First-principles data

rev-vdW-DF2//r2SCAN+rVV10 gives the reaction MoO2Br2 → MoO2Br2* (between the inhibitors) at a full inhibitor layer of butanethiol (bound by BuSH → C4H9S* + ½ H2; 6.1 per nm²), less one molecule per cell, on bare W(110) surface (in-plane cell area 1.48 nm²) (remark: not checked against measurements; other bonds change too; the inhibitors move aside, over an unknown barrier; the reference layer relaxed to a lower form) a reaction energy (from the separated reactants to the adsorbed products) of -3.41 eV. ωB97M-V//r2SCAN+rVV10 gives the reaction O-H* + MoO2Cl2 → O-MoO2Cl* + HCl at a full inhibitor layer of pinacolborane (bound by HBpin + H* → BC6H12O2* + H2; 2.7 per nm²) on a-Al2O3 (7.2 OH/nm²) (in-plane cell area 1.11 nm²) (remark: not checked against measurements; one patch of a glass that a learned potential made; the slab has a lower form) a reaction energy (from the separated reactants to the adsorbed products) of -0.09 eV and a reaction energy (from the separated reactants to the separated products) of 0.03 eV. rev-vdW-DF2//r2SCAN+rVV10 gives the reaction MoF4(μ-O)* + H2 → MoHF3(μ-O)* + HF on Si(100)-(2×1), with one H on each dimer atom, carrying the product of MoOF4 → MoOF4* (with new covalent bonds, with further changes of bonds) (in-plane cell area 1.18 nm²) (remark: not checked against measurements; other bonds change too; the precursor's own reaction is doubtful) a reaction energy (from the separated reactants to the adsorbed products) of 0.38 eV, a reaction energy (from the separated reactants to the separated products) of 0.66 eV and a desorption energy of the gaseous product of 0.28 eV. ωB97M-V//r2SCAN+rVV10 predicts that the reaction O-H* + Ru(PhEt)(Et-chd) → O-Ru(Et-chd)(PhEt·H)* (Ru(PhEt)(Et-chd) = (1-ethyl-1,4-cyclohexadiene)(ethylbenzene)ruthenium) on (101) surface of α-cristobalite SiO2 with 4.9 single Si-OH groups per nm² (in-plane cell area 1.63 nm²) (remark: not checked against measurements) has a reaction energy (from the separated reactants to the adsorbed products, with the surface annealed) of -0.38 eV. rev-vdW-DF2//r2SCAN+rVV10 gives the reaction Ru(tmm)(CO)3 → Ru(tmm)(CO)2* + CO (Ru(tmm)(CO)3 = tricarbonyl(trimethylenemethane)ruthenium) at a full inhibitor layer of aniline (bound by aniline + OH* → C6H6N* + H2O; 3.6 per nm²) on OH-terminated wz-CoO(0001), 5.7 bridge-bonded OH per nm², a model for cobalt's native oxide (in-plane cell area 1.40 nm²) (remark: not checked against measurements; this method nearly closes the oxide's gap) a reaction energy (from the separated reactants to the adsorbed products) of 1.91 eV and a reaction energy (from the separated reactants to the separated products) of 1.82 eV. optB88-vdW//r2SCAN+rVV10 gives the reaction Mn(EtCp)2 → C14H17Mn* + H* (by C-H scission; Mn(EtCp)2 = bis(ethylcyclopentadienyl)manganese) on bare Cu(111) surface (in-plane cell area 0.88 nm²) (remark: not checked against measurements; the gas's spin state is unsure) a reaction energy (from the separated reactants to the adsorbed products) of -1.89 eV. r2SCAN+rVV10 predicts that the reaction MoCl5 → MoCl4* + Cl* at a full inhibitor layer of benzaldehyde (bound by benzaldehyde → benzaldehyde*; 2.2 per nm²), less one molecule per cell, on clean TiN(100) surface (in-plane cell area 1.78 nm²) (remark: not checked against measurements; its electronic state is in doubt; other bonds change too; the inhibitors move aside, over an unknown barrier) has a reaction energy (from the separated reactants to the adsorbed products) of -5.70 eV. ωB97M-V//r2SCAN+rVV10 gives the reaction O-H* + Hf(NMe2)4 → O-Hf(NMe2)3* + HNMe2 (Hf(NMe2)4 = tetrakis(dimethylamido)hafnium) at a full inhibitor layer of (dimethylamino)trimethylsilane (bound by SiMe3(NMe2) + H* → SiC3H9* + C2H7N; 3.3 per nm²), less one molecule per cell, on Si0.5Ge0.5(100) with Si-OH and Ge-H on every dimer, zigzagging between the two sides of the row (in-plane cell area 1.22 nm²) (remark: not checked against measurements; one random arrangement of the alloy) a reaction energy (from the separated reactants to the adsorbed products) of -1.55 eV and a reaction energy (from the separated reactants to the separated products) of -1.55 eV. HSE06-D3(BJ)//r2SCAN+rVV10 gives the reaction N-H* + Ru(dmbd)(CO)3 → N-Ru(CO)3(dmbd·H)* (Ru(dmbd)(CO)3 = tricarbonyl(2,3-dimethylbutadiene)ruthenium) on amorphous Si3N4 surface with 4.3 F atoms and 4.3 NH groups per nm² (in-plane cell area 1.16 nm²) (remark: not checked against measurements; its edge-sharing tetrahedra may be unusually reactive; one patch of a glass that a learned potential made; the slab has a lower form) a reaction energy (from the separated reactants to the adsorbed products) of -0.18 eV. optB88-vdW//r2SCAN+rVV10 gives the reaction RuCpEt(CO)2 → C9H9O2Ru* + H* (by C-H scission, on the surface's metal atoms; RuCpEt(CO)2 = dicarbonyl(cyclopentadienyl)(ethyl)ruthenium) on uncovered cubic TaN(100) in a distorted form (in-plane cell area 1.54 nm²) (remark: not checked against measurements; a structure isn't fully relaxed; its electronic state is in doubt; the ideal slab's distortion is peculiar to this cell) a reaction energy (from the separated reactants to the adsorbed products) of -2.88 eV. optB88-vdW//r2SCAN+rVV10 predicts that the reaction Hf(NO3)4 → Hf(NO3)3* + NO3* at a full inhibitor layer of aniline (bound by aniline + OH* → C6H6N* + H2O; 4.2 per nm²) on a-HfO2 (6.7 OH/nm²) (in-plane cell area 1.19 nm²) (remark: not checked against measurements; one patch of a glass that a learned potential made; other bonds change too) has a reaction energy (from the separated reactants to the adsorbed products) of 1.03 eV. rev-vdW-DF2//r2SCAN+rVV10 gives the reaction [C4H9S]* + TiI4 → I* + [C4H9S]TiI3 at a full inhibitor layer of butanethiol (bound by BuSH → C4H9S* + ½ H2; 5.7 per nm²) on bare Ru(0001) surface (in-plane cell area 1.57 nm²) (remark: not checked against measurements) a reaction energy (from the separated reactants to the adsorbed products) of 0.65 eV and a reaction energy (from the separated reactants to the separated products) of 0.73 eV. optB88-vdW//r2SCAN+rVV10 gives the reaction MoF6 → MoF6* (between the inhibitors) at a full inhibitor layer of 3-hexyne (bound by hexyne → C6H9* + ½ H2; 3.3 per nm²) on bare Mo(110) surface (in-plane cell area 1.54 nm²) (remark: not checked against measurements) a reaction energy (from the separated reactants to the adsorbed products) of -1.26 eV. r2SCAN+rVV10 gives the reaction [C2H3O2]* + HfCl4 → Cl* + [C2H3O2]HfCl3* at a full inhibitor layer of acetic acid (bound by AcOH + OH* → C2H3O2* + H2O; 4.5 per nm²), less one molecule per cell, on hydroxylated (-111) surface of monoclinic ZrO2, with 4.5 bridging OH groups per nm² (in-plane cell area 1.33 nm²) (remark: not checked against measurements; in the adsorbed product the ligand only bridges to the surface) a reaction energy (from the separated reactants to the adsorbed products) of -2.57 eV. optB88-vdW//r2SCAN+rVV10 predicts that the reaction Hf(MeCp)2Me(OMe) → Hf(MeCp)2(OMe)* + Me* (with one of the surface's OH pulled off it and onto the Hf in the product's settled form, so that the unit has no bond to the surface; Hf(MeCp)2Me(OMe) = methoxo(methyl)bis(methylcyclopentadienyl)hafnium) on a-InGaZnO4 (6.9 OH/nm²) (in-plane cell area 1.16 nm²) (remark: not checked against measurements; a product has no bond to the surface, and might desorb; one patch of a glass that a learned potential made; the slab has a lower form) has a reaction energy (from the separated reactants to the adsorbed products, with the surface annealed) of -2.68 eV. rev-vdW-DF2//r2SCAN+rVV10 predicts that the reaction MoO2Cl2 → MoO2Cl* + Cl* at a full inhibitor layer of (dimethylamino)trimethylsilane (bound by SiMe3(NMe2) → SiC5H14N* + ½ H2; 2.0 per nm²), less one molecule per cell, on bare Rh(111) surface (in-plane cell area 0.99 nm²) (remark: not checked against measurements; its electronic state is in doubt; r2SCAN+rVV10's magnetism here may be an artefact) has a reaction energy (from the separated reactants to the adsorbed products) of -2.59 eV.